Computed values

1. alpha-PbO<sub>2</sub> (space group Pbcn), hole transport: HSE06 + spin-orbit coupling Seebeck coefficient S at T = 600 K and doping concentration 1e+18 cm⁻³ -155 μV K⁻¹, Seebeck coefficient S at T = 600 K and doping concentration 1e+19 cm⁻³ -4 μV K⁻¹, Seebeck coefficient S at T = 600 K and doping concentration 1e+20 cm⁻³ 344 μV K⁻¹, Seebeck coefficient S at T = 600 K and doping concentration 1e+21 cm⁻³ 191 μV K⁻¹
2. MgHf<sub>2</sub>Zn<sub>6</sub> intermetallic (space group P6/mmm): r2SCAN principal component of the electric field gradient at the magnesium site -0.84 ×10²¹ V/m², EFG asymmetry parameter η at the Mg site 0.00, magnitude of the Mg quadrupole coupling constant 4.06 MHz, highest Mg NQR frequency 1.22 MHz, principal component of the electric field gradient at the hafnium site -24.0 ×10²¹ V/m², EFG asymmetry parameter η at the Hf site 0.00
3. copper manganese sulfide (Cu<sub>3</sub>Mn<sub>3</sub>S<sub>8</sub>) (space group R-3m): r2SCAN + spin-orbit coupling orbital magnetic moment of manganese with spins along c 0.002 μ_B, orbital magnetic moment of manganese with spins along the a axis 0.002 μ_B
4. NiC2N4H2 (space group Pnnm), at 300 K: r2SCAN lattice thermal conductivity 8.8 W/mK, lattice contribution to thermal conductivity in the isotopically pure limit 8.9 W/mK, phonon thermal conductivity κ<sub>ph</sub> in grains of size 100 nm 6.6 W/mK, thermal diffusivity α (lattice only) 3.8 mm²/s, heat-capacity-weighted phonon–phonon linewidth in per cent of frequency 1.8
5. V<sub>2</sub>CrAl intermetallic (space group P4/mmm): r2SCAN + spin-orbit coupling orbital magnetic moment of chromium with spins along c -0.005 μ_B, orbital magnetic moment of chromium with spins along the a axis -0.005 μ_B
6. magnesium platinum silicide (MgPt<sub>2</sub>Si<sub>2</sub>) (space group C2/m): r2SCAN principal component of the electric field gradient at the platinum site 18.8 ×10²¹ V/m², EFG asymmetry parameter η at the Pt site 0.35
7. CuAl<sub>3</sub>As<sub>2</sub>Se<sub>2</sub> (space group P-4m2): r2SCAN (remark: signs depend on the cell's orientation) Pockels tensor component r<sub>51</sub> -0.60 pm/V, Pockels tensor component r<sub>13</sub> -0.32 pm/V
8. NbRuIrPt (space group Pmmm): r2SCAN principal component of the electric field gradient at the platinum site 1.80 ×10²¹ V/m², EFG asymmetry parameter η at the Pt site 0.15
9. WMo3Te2Se6 (space group P3m1), holes: HSE06 + spin-orbit coupling Seebeck coefficient S at room temperature and doping concentration 1e+21 cm⁻³ 25 μV K⁻¹
10. chalcopyrite MgSnSb<sub>2</sub>: r2SCAN+rVV10 root-mean-square displacement of Mg along one axis at 0 K 0.064 Å, root-mean-square displacement of Sn along one axis at 0 K 0.042 Å, root-mean-square displacement of Sb along one axis at 0 K 0.043 Å
11. a-Sr<sub>0.7</sub>Sc<sub>0.3</sub>O<sub>1.15</sub> gate dielectric on GaN: r2SCAN (remark: a learned potential made the glass) density ρ of the insulating film 4.094 g/cm³, electronic contribution to the insulator's dielectric constant 3.375
12. BiAl(BO3)2 (space group C2), 300 K: r2SCAN median group velocity of heat-carrying phonons along the direction of highest thermal conductivity 2.5 km/s
13. Au(001) in contact with Pt<sub>2</sub>Si(101): r2SCAN+rVV10 Young's contact angle 53 deg
14. strontium zinc manganese fluoride (SrZnMnF<sub>6</sub>) (space group P312): r2SCAN + spin-orbit coupling MAE per unit volume -0.0059 MJ/m³, E<sub>MCA</sub> -0.0049 meV per magnetic atom
15. vanadium tungsten selenide (V<sub>3</sub>WSe<sub>8</sub>) (space group Cm): r2SCAN+rVV10 V a-axis RMS displacement at 298 K 0.096 Å, rms displacement of V along the b axis at 298 K 0.072 Å, r.m.s. amplitude of thermal vibration of V along the c-axis at T = 298 K 0.072 Å, W a-axis RMS displacement at 298 K 0.086 Å, rms displacement of W along the b axis at 298 K 0.071 Å, r.m.s. amplitude of thermal vibration of W along the c-axis at T = 298 K 0.069 Å
16. La2IrZn2 (space group C2/m): r2SCAN principal component of the electric field gradient at the iridium site -37.7 ×10²¹ V/m², EFG asymmetry parameter η at the Ir site 0.47, magnitude of the Ir quadrupole coupling constant 745 MHz, highest Ir NQR frequency 386 MHz